- C1 N1 Ti2 (I41/amd, no. 141), Bi_Ti center, chemically ordered alloy: r2SCAN meta-GGA partial charge on bismuth from Bader analysis 1.59 e, atomic magnetic moment of bismuth 0 μ_B, V_rel 13.3 Å3, minimum Bi-C distance 2.25 Å, minimum Bi-N distance 2.27 Å
- N5 Ta4 (I4/m, no. 87), bismuth diffusing interstitially: r2SCAN meta-GGA Q_B(Bi, TS) from Bader charge analysis 1.64 e, Bi magnetic moment at the saddle point 0.01 μ_B, relaxation volume ΔV_rel at the transition state 28.8 Å3, shortest Bi-N interatomic distance at the saddle point 2.13 Å